{"compound": "BaLaPd2B2N2", "space_group": "P4/nmm", "method": "r2SCAN", "density [g/cm³]": 7.22, "energy above competing phases [meV/atom]": 99, "cohesive energy [eV/atom]": 5.50, "states at Fermi level [per eV per atom]": 0.33}
{"compound": "V2AsSe", "space_group": "P21/m, #11", "method": "PBEsol", "density [g/cm³]": 7.10, "energy above competing phases [meV/atom]": 56, "states at Fermi level [per eV per atom]": 0.63}